Simulation summary

| Crystal | Case | Theory | Remark | s-orbital spin population in the atom's PAW sphere [electrons] | p-orbital spin population in the atom's PAW sphere [electrons] | on-site d spin population (PAW sphere) [electrons] |
|---|---|---|---|---|---|---|
| low-density a-InGaZnO4 (ρ = 5.24 g/cm³) | In atom (neighbours O at 2.07, 2.10, 2.13, 2.16 and 2.32 Å; nearest metal Zn at 2.97 Å; 4.09 Å from the defect) at an O vacancy holding two H (charge +1; as one H on metal and a hydroxyl; the missing O was bonded to 1 In, 1 Ga and 1 Zn; nearest metals Ga at 1.7 Å, Zn at 2.0 Å, Zn at 2.9 Å, In at 3.0 Å and In at 3.6 Å) | LAK on r2SCAN geometries | a learned potential made the glass | 0.007 | 0.002 | 0.000 |